First-principles data

When tetragonal LaBiCu₂O₂Te₂ (space group P4mm, No. 99) is calculated with DFT-PBEsol, the lowest zone-centre optic mode frequency (negative when imaginary) is 37.63 cm⁻¹.

When MgHgO2 (space group R-3m) (-1% uniaxial strain along [1-100]) is calculated with DFT-PBEsol, the lowest zone-centre optic mode frequency (negative when imaginary) is 128.4 cm⁻¹.

We ran PET-MAD-S 1.6 (machine-learned potential) on tetragonal Ti₄MoAl (space group P4/mmm, No. 123) and found that its lowest zone-centre optic mode frequency (negative when imaginary) is 112.7 cm⁻¹.

When tetragonal TiCoPtAl (space group I4̄m2, No. 119) is calculated with DFT-HSE06, the lowest zone-centre optic mode frequency (negative when imaginary) is 135.0 cm⁻¹.